Computed values

zinc-blende SiC, interstitial N atom, 3C polytype, charge +2, spin 1/2, about C2v symmetry, nucleus: Si with 4 C at 1.86 to 1.89 Å, 5.3 Å from the atom with the most spin, mean of 4 alike | PBEsol on HSE06 geometries | net spin on the atom (in its Voronoi cell): 0.007 electrons
alpha-quartz SiO2, B at the Si position next to Sn at the Si position, charge 0, spin 1/2, about C1 symmetry, nucleus: Sn with 4 O at 1.90 to 1.97 Å, part of the defect, 1.97 Å from the atom with the most spin | DD-PBE0 on HSE06 geometries | net spin on the atom (in its Voronoi cell): -0.003 electrons
sinoite (Si2N2O), C at the N position next to the N vacancy, charge +3, spin 1/2, about C1 symmetry, nucleus: Si with 1 O at 1.56 Å, 1 N at 1.64 Å and 1 C at 1.75 Å, 1.75 Å from the atom with the most spin | DD-PBE0 on HSE06 geometries | net spin on the atom (in its Voronoi cell): 0.018 electrons
beta-Si3N4, C at the Si position next to C at the Si position, charge -1, spin 1/2, about C1 symmetry, nucleus: Si with 4 N at 1.73 to 1.78 Å, 2.99 Å from the atom with the most spin | HSE06 (remark: this charge is never the stable one) | net spin on the atom (in its Voronoi cell): 0.014 electrons | net s spin on the atom (in its PAW sphere): 0.004 electrons | net p spin on the atom (in its PAW sphere): 0.006 electrons | net d spin on the atom (in its PAW sphere): 0.002 electrons